Co2Ge3Se3 (space group R-3) / DFT-r2SCAN / 3d orbital population per Co atom (occupied states) 7.9 / VBM-referenced center of mass of the occupied Co 3d partial DOS -1.88 eV / 4s orbital population per Ge atom (occupied states) 1.6 / VBM-referenced center of mass of the occupied Ge 4s partial DOS -8.23 eV / 4p orbital population per Ge atom (occupied states) 2.4 / VBM-referenced center of mass of the occupied Ge 4p partial DOS -3.64 eV